First-principles data

We ran r2SCAN on interstitial O near the SiO2/4H-SiC interfaces on both polar faces (model 3) (0.3 Å into the 4H-SiC from interface 1, the Si face, (0001), of 4H-SiC against SiO2, bonded to 2 Si at charge 0, bonded to 2 Si at charge -2) (remark: one site in one model; a metastable level in HSE06; its depth differs with its charge; the same calculation in HSE06 missed its lab check) and found that its E_t − E_v (-1/-2), 4H-SiC is 0.81 eV.